First-principles data

Q: What does r²SCAN ΔSCF on r²SCAN+rVV10 geometries give for an N atom (bonded to 2 C, and to 2 Mo of the surface) of intact adsorbed imidazole on Mo(110)-(2×1) with 0.5 ML of O in threefold hollow sites (adsorbed at a surface density of 0.89 × 10¹⁴ per cm²) (remark: its lab check passed, but had no case like this; at best metastable, as a reacted form is lower)?
A: The core-level N 1s binding energy (from the Fermi level, calibrated to one measured line) is 399.74 eV.

Q: What does HSE06//r²SCAN+rVV10 give for the removal of one surface atom as H2O(g) on hydroxylated α-Al2O3(0001) with 15.3 bridge-bonded OH per nm², after HCl adsorption of 1.5 per nm² (1.37 nm² surface cell) (remark: not checked against measurements; an upper bound)?
A: The removal energy (at the easiest site found, with any ligands taken from the surface) is 1.06 eV.